4H-SiC (P63mc), Ag on C's site, 4H polytype, hexagonal (h) C site, charge +3, no free-carrier scattering, 1e20 defects/cm³, averaged over directions by r²SCAN + T-matrix and Boltzmann transport (remark: this method missed its lab check on dopants that give free carriers) -> κ_lat at 300 K with the defects modeled as pure mass disorder 164 W m⁻¹ K⁻¹
C (Fd-3m), Ti on C's site, neutral, 1e20 defects/cm³ by HSE06 (partly with r²SCAN force constants) + T-matrix and Boltzmann transport (remark: the same calculation in r2SCAN missed its lab check; from a small supercell, whose images affect the defect strongly) -> κ_lat at 300 K with the defects modeled as pure mass disorder 815 W m⁻¹ K⁻¹, lattice thermal conductivity κ_L at 300 K including only the force-constant perturbation of the defect 907 W m⁻¹ K⁻¹
2H-aluminum nitride, B in an interstitial position, charge +1, no free-carrier scattering, 1e20 defects/cm³, averaged over directions by r²SCAN + T-matrix and Boltzmann transport (remark: this method missed its lab check on dopants that give free carriers; the defect's scattering is probably a little low) -> κ_lat at 300 K with boundary scattering (L = 20 nm) 27.0 W m⁻¹ K⁻¹, κ_lat at 300 K with boundary scattering (L = 100 nm) 54.3 W m⁻¹ K⁻¹, κ_lat at 300 K with boundary scattering (L = 1000 nm) 94.9 W m⁻¹ K⁻¹
ZnInGaO4 (R3m), P on Ga's site, ordered model, charge +2, no free-carrier scattering, 1e20 defects/cm³ by HSE06 (partly with r²SCAN force constants) + T-matrix and Boltzmann transport (remark: the same calculation in r2SCAN missed its lab check on dopants that give free carriers; the defect's scattering is probably a little low; the real, disordered material conducts heat much less well) -> 300 K lattice thermal conductivity k_⊥c 23.1 W m⁻¹ K⁻¹, lattice thermal conductivity along the c axis at 300 K 17.7 W m⁻¹ K⁻¹